Computed values

formula & symmetry & theory & formation energy [eV/atom] \\
\hline
Ba$_{2}$YFe$_{3}$O$_{8}$ & No. 123 & GGA-PBEsol & -2.23 \\
La$_{2}$NiLiSn$_{4}$ & No. 38 & r²SCAN & -0.71 \\